Computed values

UB2O6 in C2/c, sheet, 2 layers / HSE06+D3(BJ) / EA: 4.4 eV
AsP in P2/m, free-standing 2D crystal, 1 monolayer / HSE06+D3(BJ) (remark: doubtful: this k-mesh is coarse for a metal) / EA: 3.8 eV
Sr₂In₂O₅, (100) surface slab, with a thickness of about 14 Å, orientation given in the ordered crystal's own axes / rev-vdW-DF2 / EA: 3.0 eV
TlHgCl₃ (010) surface in Pnma, slab thickness = 8.6 Å / r2SCAN meta-GGA / EA: 3.7 eV
MgPb3S4 in R-3m, (11-20) surface, 4.0 Å film / DFT-LDA / EA: 3.1 eV
BaAu2SnS4 in I222, (010) surface, 7.7 Å film / MS0 / EA: 4.0 eV
KGaH₂ (001) surface in Cmcm, slab thickness = 4.5 Å / HISS / EA: 1.5 eV
GaInAs₂ (110) surface in Pmc2₁, slab thickness = 10.7 Å / DFT-LDA / EA: 4.4 eV
VSnS₄ in C2/m, free-standing 2D crystal, 1 monolayer / HSE06+D3(BJ) (remark: doubtful) / EA: 6.2 eV
CsCdAs, (100) surface slab, with a thickness of about 9 Å, orientation given in the ordered crystal's own axes / SCAN+rVV10 / EA: 2.3 eV
CuAsO₂, free-standing 2D crystal / DFT-LDA / EA: 2.8 eV
Rb₂PdBr₄Cl₂ (101) surface in I4/mmm, slab thickness = 11.8 Å / sX-LDA / EA: 5.6 eV
InGa₃N₂Sb₂ (010) surface in Cm, slab thickness = 9.5 Å / v2-sregTM / EA: 4.2 eV
Y₂CF₂ (112̄0) surface in P3̄m1, slab thickness = 10.9 Å / HSE06 hybrid DFT / EA: 1.5 eV
InAlN₂ (100) surface in Pna2₁, slab thickness = 8.6 Å / TPSS / EA: 4.1 eV
SnN2 in Pa-3, (001) surface, 12.7 Å film / TASK / EA: 3.0 eV